Calculated properties

| formula | space group | method | result |
|---|---|---|---|
| orthorhombic La2AuN | Pnma, orthorhombic | r2SCAN+rVV10 | field gradient Vzz (N) -2.09 ×10²¹ V/m²; field gradient's asymmetry (N) 0.78; quadrupole coupling size (N) 1.03 MHz; highest NQR line (N) 0.973 MHz |
| Ca2MgZn5 | Cmcm | r²SCAN | field gradient Vzz (Mg) 1.62 ×10²¹ V/m²; field gradient's asymmetry (Mg) 0.36; quadrupole coupling size (Mg) 7.77 MHz; highest NQR line (Mg) 2.27 MHz |
| tetragonal BaAu3Ga | P4/nmm, tetragonal | r²SCAN | field gradient Vzz (Ba) 1.14 ×10²¹ V/m²; field gradient's asymmetry (Ba) 0.00; quadrupole coupling size (Ba) 6.52 MHz; highest NQR line (Ba) 3.26 MHz; field gradient Vzz (Ga) -2.42 ×10²¹ V/m²; field gradient's asymmetry (Ga) 0.00 |
| orthorhombic Sc2Rh2Zn | Immm, orthorhombic | r²SCAN | field gradient Vzz (Sc) -2.71 ×10²¹ V/m²; field gradient's asymmetry (Sc) 0.07; quadrupole coupling size (Sc) 14.4 MHz; highest NQR line (Sc) 3.09 MHz; field gradient Vzz (Rh) -14.3 ×10²¹ V/m²; field gradient's asymmetry (Rh) 0.99 |